r2SCAN+rVV10 gives a-SiBH (atomic ratio Si:B:H = 85:5:10, ρ = 2.246 g/cm³) (remark: a learned potential made the glass) a Young's modulus (Y) of 108 GPa, a mean bond length of 2.321 Å, an energy of formation ΔE$_f$ of 0.256 eV atom⁻¹ and a hydrostatic pressure of 0.93 GPa. DFT (r2SCAN) predicts that a-Ba$_{0.4}$Hf$_{0.3}$Zr$_{0.3}$O$_x$ (remark: a learned potential made the glass) has a static relative permittivity of 16.0.